Crystal  Space group  Theory  Result
Be2 F6 Mn1  I-42m  DFT (PBE)  largest atomic moment 4.03 μB; magnetisation 0.00 T; lead of parallel spins over the best other order -1 meV per magnetic atom
Co1 Cr1 S2  R-3m  DFT (PBE)  energy of formation -0.30 eV/atom